crystal & space group & experiment & method & result \\
\hline
tetragonal TlIBr & I4/mmm & - & r²SCAN+rVV10 & theoretical density 5.96 g cm⁻³; cohesive energy (E$_{coh}$) 2.39 eV per atom \\
cubic GeO$_2$ & Pa$\bar{3}$ & GeO2 (rutile, P42/mnm): cohesive energy 340.9 kcal/mol; GeO2 (α): density 6.239 g/cm³ & r²SCAN & theoretical density 6.72 g cm⁻³; energy relative to competing phases 238 meV/atom; cohesive energy (E$_{coh}$) 4.77 eV per atom \\
rhombohedral Ir$_3$Y$_2$Si & R$\bar{3}$m & - & r²SCAN & theoretical density 12.49 g cm⁻³; energy relative to competing phases 24 meV/atom; cohesive energy (E$_{coh}$) 6.71 eV per atom; density of states at the Fermi energy 0.57 per eV per atom \\
Ti5ON4 & I4/m & - & r²SCAN & theoretical density 5.41 g cm⁻³; energy relative to competing phases 15 meV/atom; cohesive energy (E$_{coh}$) 6.64 eV per atom; density of states at the Fermi energy 0.37 per eV per atom \\
orthorhombic WTa$_3$Se$_2$S$_6$ & Imm2 & - & rev-vdW-DF2 & theoretical density 7.65 g cm⁻³; energy relative to competing phases 21 meV/atom; density of states at the Fermi energy 0.60 per eV per atom \\
monoclinic Pt$_5$Ba$_7$ & C2/m & - & r²SCAN & theoretical density 7.55 g cm⁻³; energy relative to competing phases 35 meV/atom; cohesive energy (E$_{coh}$) 4.33 eV per atom; density of states at the Fermi energy 0.49 per eV per atom \\
rhombohedral Sb$_3$Se$_4$ & R$\bar{3}$m & - & optB86b-vdW & theoretical density 5.97 g cm⁻³; energy relative to competing phases 58 meV/atom; density of states at the Fermi energy 0.44 per eV per atom \\
orthorhombic CaLiAs & Pnma & - & vdW-DF-cx & theoretical density 3.34 g cm⁻³; energy relative to competing phases -86 meV/atom \\
Mg4TeSe3 & R3m & - & r²SCAN+rVV10 & theoretical density 3.45 g cm⁻³; energy relative to competing phases 37 meV/atom; cohesive energy (E$_{coh}$) 3.56 eV per atom \\
Sr4As2O & I4/mmm & - & GGA-PBEsol & theoretical density 4.59 g cm⁻³; energy relative to competing phases -35 meV/atom \\
tetragonal ZnCu$_5$P & P4/mmm & - & r²SCAN & theoretical density 7.81 g cm⁻³; energy relative to competing phases 41 meV/atom; cohesive energy (E$_{coh}$) 3.53 eV per atom; density of states at the Fermi energy 0.33 per eV per atom \\
cubic Zn$_3$MgTe$_4$ & P$\bar{4}$3m & - & r²SCAN+rVV10 & theoretical density 5.16 g cm⁻³; energy relative to competing phases 17 meV/atom; cohesive energy (E$_{coh}$) 2.75 eV per atom \\
cubic AuSb & Fm$\bar{3}$m & - & r²SCAN & theoretical density 11.43 g cm⁻³; energy relative to competing phases 27 meV/atom; cohesive energy (E$_{coh}$) 3.00 eV per atom; density of states at the Fermi energy 0.47 per eV per atom \\
monoclinic Ga$_3$SiCN$_3$ & Pm & - & r²SCAN+rVV10 & theoretical density 5.51 g cm⁻³; energy relative to competing phases 42 meV/atom; cohesive energy (E$_{coh}$) 5.15 eV per atom \\
rhombohedral Y$_4$C$_2$F & R$\bar{3}$m & - & HSE & theoretical density 4.96 g cm⁻³; energy relative to competing phases 67 meV/atom \\
orthorhombic GaCa$_3$As$_3$ & Pnma & density 4.02 g/cm³ (orthorhombic, calculated from X-ray cell) & r²SCAN & theoretical density 4.02 g cm⁻³; energy relative to competing phases -22 meV/atom; cohesive energy (E$_{coh}$) 3.73 eV per atom \\
tetragonal SnHgCu$_2$Te$_4$ & I$\bar{4}$2m & density 6.66 g/cm³ (tetragonal, directly measured, not X-ray) & r²SCAN & theoretical density 6.56 g cm⁻³; energy relative to competing phases 0 meV/atom; cohesive energy (E$_{coh}$) 2.76 eV per atom; density of states at the Fermi energy 0.03 per eV per atom \\
tetragonal BiGaPd$_5$ & P4/mmm & - & r²SCAN & theoretical density 11.47 g cm⁻³; energy relative to competing phases 32 meV/atom; cohesive energy (E$_{coh}$) 4.04 eV per atom; density of states at the Fermi energy 0.24 per eV per atom \\
hexagonal TaInS$_2$ & P$\bar{6}$m2 & - & r²SCAN & theoretical density 7.14 g cm⁻³; energy relative to competing phases -36 meV/atom; cohesive energy (E$_{coh}$) 5.07 eV per atom; density of states at the Fermi energy 0.34 per eV per atom \\
Ni2B & I4/mcm & density 7.9 g/cm³ (CuAl2 type) & r²SCAN & theoretical density 8.32 g cm⁻³; energy relative to competing phases -20 meV/atom; cohesive energy (E$_{coh}$) 5.45 eV per atom; density of states at the Fermi energy 0.57 per eV per atom \\
orthorhombic Er$_4$O$_4$S$_3$ & Amm2 & - & r²SCAN+rVV10 & theoretical density 7.79 g cm⁻³; energy relative to competing phases 27 meV/atom \\
HoFeRu & Imma & - & r²SCAN & theoretical density 10.52 g cm⁻³; energy relative to competing phases 10 meV/atom; density of states at the Fermi energy 0.79 per eV per atom \\
La2Si3O9 & P63/m & - & r²SCAN & theoretical density 4.15 g cm⁻³; energy relative to competing phases 43 meV/atom; cohesive energy (E$_{coh}$) 6.73 eV per atom \\
rhombohedral RhBO$_3$ & R$\bar{3}$c & - & r²SCAN+rVV10 & theoretical density 6.01 g cm⁻³; energy relative to competing phases -40 meV/atom; cohesive energy (E$_{coh}$) 5.94 eV per atom \\